Calculated properties

* MgTaRuAu [F-43m]: LDA atomic volume 15.7 Å3/atom
* Sr6AlGaO2 [P4/mmm], P4/mmm order with 33% unlike pairs: BEEF-vdW atomic volume 28.0 Å3/atom
* ZnY2SnN4 [I-42m]: vdW-DF atomic volume 17.0 Å3/atom
* IrMn7 [Fm-3m], +1% uniaxial strain along [001]: r²SCAN (remark: doubtful) atomic volume 15.1 Å3/atom